According to r²SCAN, WPt12Cu3 (P4/mmm, #123) has a real part of the relative permittivity at 633 nm of -16 and an Im(ε) at 633 nm of 25.
At the r²SCAN level, Nb6Si5 (Ibam, #72) shows a real part of the relative permittivity at 633 nm of 4.6 and an Im(ε) at 633 nm of 19.